crystal & symmetry & system & method & remark & result \\
\hline
LiAlCr3VO8 & R3m & - & r2SCAN+U & - & calculated bandgap energy 1.49 eV \\
RbCuTe & P2$_1$3, #198 & - & GGA-PBEsol & - & mass density 5.13 g/cm3; E$_{hull}$ (compound itself excluded from the hull) 64 meV/atom \\
Ni2Pd6Au3ZnAl6 & Cm & - & r²SCAN & - & magnetic moment per atom 0.00 Bohr magnetons per atom \\
SrLaPd$_2$As$_2$O$_2$ & P4mm, #99 & - & r²SCAN & - & atomic volume 19.5 Å³ per atom \\
Ni$_3$Ga$_2$GeSi$_3$ & Pmmn, #59 & (010) surface, spin-paired calculation & r²SCAN & - & γ$_{surf}$ 1.38 J/m² \\
CaTiTeO$_6$ & P312, #149 & (0001) surface & r²SCAN & - & valence band maximum below the vacuum level 5.69 eV \\
Pt$_2$Si$_3$ & P$\bar{6}$m2, #187 & - & r²SCAN & - & magnetic moment per atom 0.00 Bohr magnetons per atom \\
Cs$_2$Au & P6$_3$/mmc, #194 & (11$\bar{2}$2) surface & r2SCAN+rVV10 & perhaps lowered by a distortion & γ$_{surf}$ 0.04 J/m² \\
Mg$_4$SbTe$_2$Br & I$\bar{4}$2m, #121 & - & the study of doping limits (r2SCAN+rVV10, against HSE06's band edges) & - & VBM-referenced Fermi energy at the hole-doping limit 1.11 eV; CBM energy minus n-type Fermi-level pinning energy 0.84 eV; lesser of the p-type doping limit above E$_V$ and the n-type doping limit below E$_C$ 0.84 eV \\
vanadia & P4mm, #99 & - & r2SCAN+rVV10 & no self-trapped carrier was found & self-trapping energy E$_{ST}$ for electrons 0.00 eV \\
La7Cu16SnO32 & P1 & - & HSE06 & - & E$_{form}$ -1.58 eV per atom \\
Mg$_3$Hf$_4$NbN$_8$ & P$\bar{4}$m2, #115 & - & r²SCAN & the magnetic order is undecided & largest atomic magnetic moment 0.13 μ_B; net magnetization 0.00 T; abs(P(E$_F$)) 0.00 %; E(lowest non-FM order) − E(FM) -1 meV per magnetic atom \\